First-principles data

PBEsol on HSE06 geometries run on α-Al₂O₃, Al-site Ir (Ir_Al), charge +1, spin 1/2, about C3 symmetry, nucleus: Al with 6 O at 1.83 to 2.01 Å, 2.85 Å from the atom with the most spin, mean of 3 alike (remark: the isotropic part lacks core polarization) finished: isotropic ²⁷Al hyperfine coupling a = 7.27 MHz, axial ²⁷Al hyperfine coupling b (A∥ = a + 2b) = 0.95 MHz
DFT-HSE06 run on Al1 N1, Al-site Sc paired with the Al vacancy (Sc_Al–V_Al), charge -2, spin 1/2, about C1 symmetry, nucleus: Al with 4 N at 1.86 to 1.89 Å, 1.89 Å from the atom with the most spin (remark: the isotropic part lacks core polarization) finished: isotropic ²⁷Al hyperfine coupling a = -25.7 MHz, axial ²⁷Al hyperfine coupling b (A∥ = a + 2b) = 1.28 MHz